Computed values

When Sc2Se3 (R-3, rhombohedral) is calculated with r2SCAN, the cell volume per atom is 24.7 Å3/atom.